formula; space group; method; Eg (r2SCAN, no SOC) [eV]
CaPbCdCl6; P-31c; DFT (r2SCAN); 4.14
NaIn3F6; Fm-3m; DFT (r2SCAN); 3.42
Sn3(BF4)F5; P21/c; DFT (r2SCAN); 4.70
Cs2BaPa2O7; I4/mmm; DFT (r2SCAN); 3.40